Ti3SiC2 (P63/mmc, #194), vacancy-assisted Zr migration, occupying the Si lattice site, associated with a missing Si atom
functional: r2SCAN
zirconium Bader net charge in the minimum-energy state: 0.39 e
local magnetic moment on Zr in the most stable configuration: 0 Bohr magnetons
defect relaxation volume in the ground state: 7.0 Å³
closest Zr-Ti contact in the lowest-energy structure: 2.73 angstrom
closest Zr-Si contact in the lowest-energy structure: 2.94 angstrom

hydroxylated (-111) surface of monoclinic ZrO2 with 4.5 bridging OH groups per nm², surface Zr atom (bonded to 7 O, and to O of the adsorbate; 1.2 Å below the adsorbate-free surface's top heavy atom) beside intact adsorbed dicobalt hexacarbonyl tert-butylacetylene, adsorbate coverage of 0.75 per nm²
functional: r2SCAN on r2SCAN+rVV10 geometries
remark: at best metastable, as a reacted form is lower
atoms-in-molecules (AIM) charge on Zr in the ground state: 2.69 e

Zr adatom on a free-standing h-BN monolayer with a 21.8° 5-7 grain boundary with N-N bonds, adatom arriving from the upper side, at its relaxed position
functional: r2SCAN+rVV10
Bader charge of Zr: 0.42 e
Hirshfeld spin population of Zr, N↑ − N↓: 3.09 Bohr magnetons
total magnetization: 4 Bohr magnetons
shortest Zr-N distance: 2.54 angstrom
shortest Zr-B distance: 2.60 angstrom

wurtzite AlN (P63mc), O on N's site next to Zr on Al's site, charge -2, atom: Zr with 1 O at 2.10 Å and 4 N at 2.14 to 2.94 Å, part of the defect
functional: r2SCAN
QTAIM atomic charge of Zr in the ground state: 1.33 e

substitutional Zr on the Ta site in amorphous TaB2, mean value over the sites sampled
functional: r2SCAN
remark: a learned potential made the glass
Bader charge of Zr: 1.63 e
V_B(Zr): 11.6 Å³
magnetic moment of the zirconium atom, m(Zr): 0 Bohr magnetons
d_NN of Zr: 2.29 angstrom

cubic Y2O3 (Ia-3, #206), substitutional Zr impurity at the Y site next to a vacancy on the Y sublattice (Zr_Y–V_Y), charge -2, on the Y site with 6 O at 2.28 Å and the Y site with 6 O at 2.25 to 2.33 Å, atom: Zr with 6 O at 1.99 to 2.29 Å, part of the defect
functional: r2SCAN
QTAIM atomic charge of Zr in the ground state: 2.60 e

bare Co(0001), Zr atom (bonded to 4 Cl, and to 3 Co of the surface) of intact adsorbed ZrCl4, coverage 1.19 per nm²
functional: r2SCAN on r2SCAN+rVV10 geometries
atoms-in-molecules (AIM) charge on Zr in the ground state: 1.92 e
Bader charge on core-ionised Zr, counting the hole's positive charge: 1.56 e
ground-state local spin moment of Zr: -0.36 Bohr magnetons
Zr atomic spin moment (core-hole state): -1.05 Bohr magnetons
Bader electrons gained by the adsorbate upon core-hole creation (overestimates the charge transfer): 1.23

bare Si(111), with adatoms and rest atoms (2×2), Zr atom (in Cl3Zr; bonded to 3 Cl, and to 2 Si of the surface) of reacted ZrCl4 (split into Cl3Zr (on Si) and Cl (on Si)), coverage 0.65 per nm²
functional: r2SCAN on r2SCAN+rVV10 geometries
remark: the real surface's full reconstruction is left out; other products may be lower
atoms-in-molecules (AIM) charge on Zr in the ground state: 2.08 e